Computed values

formula & space group & case & method & remark & result \\
\hline
In5PAs4 & I4/mmm & (100) surface, 7.9 Å film & DFT (LDA) & doubtful & D(E) averaged from about 0.2 eV below to about 0.2 eV above E_F 0.515 states/eV per atom \\
Al2Fe8Si & C2/m & (100) face, 15.0 Å thick & N12 & - & D(E) averaged from about 0.2 eV below to about 0.2 eV above E_F 1.118 states/eV per atom; degree of spin polarisation around E_F -5.13 %; largest local spin magnetic moment μ_spin 2.405 μ_B \\